formula; symmetry; functional; result
HfTaNiP; #11; r2SCAN; volume 15.1 Å³ per atom
LaPdCu2; #63; r2SCAN; resistivity times mean free path along worst axis 30.8 ×10⁻¹⁶ Ω m²
Zr2Ru12Si7; #174; r2SCAN; "plasma frequency 2.00 eV; rms Fermi velocity 1.76 ×10⁵ m/s; resistivity times mean free path 23.6 ×10⁻¹⁶ Ω m²; lowest plasma frequency 1.04 eV; highest plasma frequency 3.14 eV; resistivity times mean free path along best axis 10.3 ×10⁻¹⁶ Ω m²"
Tm(OH)2Cl; #62; r2SCAN+rVV10 shifted to the HSE06 gap; "refractive index at 589 nm (along a) 1.84; refractive index at 589 nm (along b) 1.84; refractive index at 589 nm (along c) 1.79"